Calculated properties

With DFT-r2SCAN, we obtain for CoAl [Pm-3m] (tensile axis ∥ [211], all other σij = 0) (remark: run without spin, though a magnetic state lies lower at the highest stress) a length of the most stretched Co–Co bond at 0% tensile strain of 2.820 Å, a length of the most stretched Co–Co bond at 1% tensile strain of 2.841 Å, a length of the most stretched Co–Co bond at 2.5% tensile strain of 2.874 Å, a length of the most stretched Co–Co bond at 5% tensile strain of 2.934 Å, a length of the most stretched Co–Co bond at 7.5% tensile strain of 2.998 Å and a length of the most stretched Co–Co bond at 10% tensile strain of 3.063 Å.
With DFT-r2SCAN, we obtain for CoSi [P213] (B20 structure, (001)[010] slip system sheared, remaining stresses relaxed) a bond length d of the most stretched Co–Co pair at a shear strain of 15.8% of 3.014 Å, a bond length d of the most stretched Co–Co pair at a shear strain of 16.4% of 3.040 Å, a bond length d of the most stretched Co–Co pair at a shear strain of 17.5% of 3.083 Å and a bond length d of the most stretched Co–Co pair at a shear strain of 21% of 3.263 Å.